r²SCAN run on Ni5Cu4 (I4/mmm) finished: colour CIELAB (L*) = 83, colour CIELAB (a*) = 1, colour CIELAB (b*) = 4, colour CIELAB (C*) = 5